DFT results

According to GGA-PBE, Al2SnGeO6 (space group R3) has a calculated bandgap energy of 1.22 eV.